Calculated properties

formula  space group  case  method  remark  result
Zn7S5SeTe  R3m, No. 160  neutral missing Zn atom (site 6 of 7), 42-atom cell, from the pure elements  r2SCAN+D3(BJ)-ATM  doubtful: it includes the strain energy of another functional's geometry  defect formation enthalpy ΔH_f 3.95 eV
Rh6NiPt intermetallic  Cmmm, No. 65  -  PBEsol  doubtful: it relaxed to a cell whose proportions differ from the given one's by over 8%  average DOS within approximately ±0.4 eV of the Fermi level 1.493 states/eV per atom; DOS spin polarization near E_F -1.66 %; G_H 150.2 GPa; Hill-averaged Young's modulus 383.1 GPa; maximum zone-centre vibrational frequency of the computational cell 260.8 cm-1; largest local magnetic moment (spin contribution) 0.393 μ_B
iridium boride IrB3  P6_3/mmc, No. 194  Al dopant on a B site (6-fold site), 1 in 54  r²SCAN  -  average DOS within approximately ±0.4 eV of the Fermi level 0.387 states/eV per atom
Sc6TeO12  R-3, No. 148  Pb dopant on a Sc site, 1 in 12  TASK  -  M_tot per cell 1 μ_B; largest local magnetic moment (spin contribution) 0.315 μ_B
MgZnNa4Si2Se8  Amm2  -  LDA  doubtful  harmonic mean of the directional hole effective masses 1.000 m_e
zirconium ditelluride (ZrTe2)  C2/m, No. 12  (0 0 1) surface plane, 14.5 Å film  PBEsol  -  electron work function 4.49 eV
La2Ni2GeSi  P4mm  -  LDA  -  average DOS within approximately ±0.4 eV of the Fermi level 0.820 states/eV per atom
barium hexafluorostannate (BaSnF6)  R-3m, No. 166  -  HSE06  -  unit-cell edge length a 7.557 Å; unit-cell edge length c 7.490 Å; mass density 4.976 g/cm³; average nearest-neighbor distance 2.079 Å; average distance from Ba to its 12 nearest neighbors 2.888 Å